We ran ωB97M-V//PBE0-D3(BJ) on the gas-phase reaction Se(OiPr)2 + NH3 → Se(NH2)(OiPr) + iPrOH (remark: not checked against measurements) and found that its reaction enthalpy at 298 K is -1.0 kJ/mol, its Gibbs energy of reaction at 298 K and 1 bar is -13 kJ/mol, its Gibbs energy of reaction at 500 K and 1 bar is -23 kJ/mol and its Gibbs energy of reaction at 700 K and 1 bar is -33 kJ/mol. When gaseous HNO⁻ (doublet, anion of: nitroxyl) is calculated with ωB97X-D3(BJ), the zero-point energy is 0.348 eV. When Au on Ta's site at the top of the slip by 1/2[1-11] on (110) in Ta [Im-3m] is calculated with DFT (r2SCAN) (remark: not checked against measurements), the segregation energy (on the site nearest the fault plane, negative if bound) is 0.108 eV, the segregation energy (on the lowest site near the fault, negative if bound) is 0.052 eV and the change in the fault energy per 1% of sites (estimated for a dilute random solution) is 13.3 mJ/m². We ran DFT (PBEsol) on the (553) surface of Ir [Fm-3m] (miscut from (111), without reconstruction) (remark: not checked against measurements) and found that its surface energy is 2.98 J/m².